First-principles data

1. OTl2, N incorporated on the O sublattice (NO) in a sheet, 11.1% N: HSE06@PBE VBM depth below vacuum 4.98 eV